Simulation summary

Crystal & System & Theory & Remark & Result \\
\hline
indium gallium oxide (amorphous, 1 In per 1 Ga) & O atom (bonded to 2 In and 1 Ga at 1.83 to 2.16 Å), defect-free, melt-quenched sample 5 & HSE06 on r²SCAN geometries & such values missed their lab check; a learned potential made the glass; the sign means little, as η is near 1 & ¹⁷O quadrupole coupling constant (C_Q) 3.83 MHz \\
SiF$_2$N(CH$_3$)$_2$* → N(CH$_3$)$_2$* + SiF$_2$* on Co/Si-terminated CoSi$_2$(110) & - & rev-vdW-DF2 & this method missed its lab check; the saddle has no imaginary mode on a rigid slab & E$_{TS}$ − E$_{IS}$, with the adsorbed reactant as initial state 0.69 eV \\
F⁻-induced In–N bond scission in the InN model cluster InF$_2$(H$_2$O)-NHIn(OH)$_2$(H$_2$O) in water & microsolvated by 3 extra waters, 1 mol/L etchant, metal binds the entering ligand first & B3LYP-D4/C-PCM & this method missed its lab check; the metal has fewer neighbors than in many solids, so may react far more easily than its film; the metal may hold too few waters; ωB97M-V's barriers on metals are below measured ones; forms with a further bridge, which can be much lower, were left out & Gibbs free energy rise ΔG (25 °C, between the two barrier-defining points of ωB97M-V) 77.5 kJ/mol \\
amorphous Ga-Zn oxide (Ga:Zn = 2:1) & Ga atom (bonded to 4 O; to 5 O without the defect; 3.48 Å from the defect) at an O vacancy holding two H (charge +2; as one H on metal and a hydroxyl; the missing O was bonded to 2 Ga and 2 Zn; nearest metals Ga at 1.7 Å, Ga at 2.3 Å, Zn at 2.4 Å, Zn at 2.5 Å and Ga at 3.5 Å) & HSE06 on r²SCAN geometries & such values missed their lab check; a learned potential made the glass & ⁷¹Ga C_Q 19.8 MHz \\
N$_2$H$_4$* → 2 NH$_2$* on Ru(10$\bar{1}$5) with 1.8 EtCp/nm² preadsorbed & 1.69 nm² surface supercell & rev-vdW-DF2 & this method missed its lab check on clean surfaces' barriers & E$_{TS}$ − E$_{IS}$, with the adsorbed reactant as initial state 0.20 eV; activation barrier for the back reaction starting from separately adsorbed products 2.89 eV \\
the reaction CHCCCHO* → CHCCCH* + O* on Ir(100) & - & optB88-vdW//rev-vdW-DF2 & not checked against measurements & ΔE$_{rxn}$ (species adsorbed separately) -0.39 eV \\
A-type La$_2$O$_3$ & substitutional Cr impurity at the La site, -1 charge state, S = 2, near-C1 symmetry & DD-PBE0 on HSE06 geometries & - & total spin-up minus spin-down population of the Cr atoms 3.72 electrons; total spin-up minus spin-down population of the La atoms 0.05 electrons; total spin-up minus spin-down population of the O atoms 0.23 electrons \\
surface reaction AlHCl* → AlCl* + H* on aluminum-terminated D023-ZrAl$_3$(110) & - & optB88-vdW//rev-vdW-DF2 & this method puts whole depositions too far uphill & ΔE$_{rxn}$ (species adsorbed separately) 0.14 eV \\
substitutional Mn_Al at the coincidence boundary between NiAl (110) and two graphene sheets & Al-site substitution (most compressed site), one solute atom every 1.04 nm², 9:20 lattice match of surface cells, rotated 30°, graphene under 0.8% and -1.2% strain & r²SCAN+rVV10 & not checked against measurements; an idealized interface, with no sites tried inside the graphene & bulk-to-segregation-site energy difference for the solute, substitutional in bulk NiAl as reference (negative = exothermic segregation) 0.04 eV \\
gaseous SiCl(NHMe) & name: chloro(methylamido)silicon & G0W0@ωB97X-D3(BJ)//ωB97X-D3(BJ) & - & negative of the energy of occupied level 1 relative to vacuum, counted from the highest, degenerate levels grouped 9.5 eV; negative of the energy of occupied level 2 relative to vacuum, counted from the highest, degenerate levels grouped 10.3 eV; negative of the energy of occupied level 3 relative to vacuum, counted from the highest, degenerate levels grouped 11.8 eV; negative of the energy of occupied level 4 relative to vacuum, counted from the highest, degenerate levels grouped 12.1 eV; negative of the energy of occupied level 5 relative to vacuum, counted from the highest, degenerate levels grouped 13.4 eV; negative of the energy of occupied level 6 relative to vacuum, counted from the highest, degenerate levels grouped 14.5 eV \\
hydroxylated anatase-phase TiO$_2$ (001), terminal OH site density 4.7 per nm² & reaction O-Ti(OiPr)3* + H2O → O-Ti(OH)(OiPr)2* + iPrOH (co-reactant's ligand exchange; following O-H* + Ti(OiPr)4 → O-Ti(OiPr)3* + iPrOH; the grafted Ti is bonded to one O and one OH of the surface), surface cell area 1.28 nm² & rev-vdW-DF2//r²SCAN+rVV10 & r2SCAN+rVV10 missed its lab check on barriers; a higher saddle may lie on the way; a lower path may exist; other bonds change too; the saddle covers only a later part of the step; the saddle covers only part of the step & barrier for the back reaction of the adsorbed products 0.03 eV \\
amorphous indium gallium zinc oxide with an atomic ratio of In:Ga:Zn = 2:3:1 & Ga atom (bonded to 4 O; 3.27 Å from the defect) at an O vacancy holding two H (charge 0; as two H on metals; the missing O was bonded to 1 In and 2 Ga; nearest metals In at 1.9 Å, Ga at 2.0 Å, Ga at 2.5 Å, Ga at 3.2 Å and Ga at 3.6 Å) & LAK on r²SCAN geometries & such values missed their lab check; a learned potential made the glass; includes a lasting rearrangement of the glass & ⁷¹Ga C_Q 20.5 MHz \\